silicon (100) (clean p(2×2) buckled-dimer starting surface, added chlorine coverage 10.2 nm⁻²), one impact of a neutral 25 eV Xe atom, normal incidence, aim point 0.1 Å from the highest-lying Si, line–atom distances 1.85 Å (Cl, 1.0 Å above top) and 0.10 Å (Si, at top), 0 K slab by RPBE on r²SCAN geometries (remark: not checked against measurements; one trajectory, not a mean) => E(relaxed slab) + E(departed species at rest) − E(initial slab) − E(free projectile) 3.65 eV